ThIrGe2 in Cmcm, (110) surface | PET-MAD, on structures that it relaxed and DFT didn't (remark: on (110), nearest to Ge and Th) | co-adsorption energy of neighbouring CH4 fragments from a machine-learning interatomic potential at its own optimised geometries: -0.13 eV
sudburyite (palladium monoantimonide), (10-10) surface | PET-MAD | co-adsorption energy of neighbouring CH4 fragments from a machine-learning interatomic potential at its own optimised geometries: 1.92 eV
(103) Ni2SmP2 surface in I4/mmm, #139 | PET-MAD, on structures that it relaxed and DFT didn't (remark: on (103), nearest to P and Sm) | co-adsorption energy of neighbouring CH4 fragments from a machine-learning interatomic potential at its own optimised geometries: 0.98 eV